We ran PBEsol on HSE06 geometries on a Mo interstitial defect in α-GaN (charge +1, spin 1/2, about C3v symmetry, nucleus: Ga with 4 N at 1.82 to 2.20 Å and 1 Mo at 2.30 Å, 2.3 Å from the atom with the most spin, mean of 3 alike) and found that its quadrupole coupling eQVzz/h of ⁶⁹Ga is -79.3 MHz and its net spin on the atom (in its Voronoi cell) is 0.006 electrons.